Simulation summary

Q: What does PBEsol on HSE06 geometries give for an Ir dopant on a Zr site in monoclinic zirconium(IV) oxide (No. 14) (charge +2, spin 3/2, about C1 symmetry)?
A: The total spin population on the Ir atoms is 1.43 electrons, the total spin population on the O atoms is 1.51 electrons and the total spin population on the Zr atoms is 0.06 electrons.

Q: What does HSE06 give for an Ir dopant on a Si site in α-quartz silicon(IV) oxide (No. 154) (charge -2, spin 1/2, about C1 symmetry)?
A: The total spin population on the Ir atoms is 0.80 electrons, the total spin population on the O atoms is 0.20 electrons and the total spin population on the Si atoms is 0.00 electrons.